DFT results

Q: What does PET-OMat-S (machine-learned potential) give for Zn substituting for As in AsSBr in P21/m (1 in 8) (remark: doubtful: it includes the strain energy of another functional's geometry)?
A: The substitution energy is -0.57 eV.

Q: What does PBEsol+U give for Mn-site Cu in Rh2MnS4 in I4_1/amd, tetragonal (1 in 4)?
A: The net spin moment of the cell is 4 μB and the largest spin moment on one atom is 4.167 μB.